In4PAsSb2 in Pmm2, +1% biaxial strain parallel to (001) / r2SCAN meta-GGA / lowest zone-centre optic mode frequency (negative when imaginary): 38.00 cm⁻¹
Ga3Al2As3P2 in Cm, shear strain of +1.5% between the [001] and [010] directions / r2SCAN meta-GGA / lowest zone-centre optic mode frequency (negative when imaginary): 74.61 cm⁻¹
Ti-Zr-Zn compound TiZr2Zn3 in P4/mmm / PET-OMat-S (machine-learned potential) / lowest zone-centre optic mode frequency (negative when imaginary): 101.6 cm⁻¹
BeOsSi in I4mm / DFT (PBEsol) / lowest zone-centre optic mode frequency (negative when imaginary): 285.2 cm⁻¹ / average high-frequency dielectric constant: 15.81 / directionally averaged lattice thermal conductivity κ_L at 300 K: 28.15 W/m-K / phonon thermal conductivity perpendicular to the c-axis at 300 K: 28.22 W/m-K / lattice thermal conductivity parallel to c (300 K): 28.00 W/m-K / directionally averaged lattice thermal conductivity at 300 K without isotope scattering: 29.20 W/m-K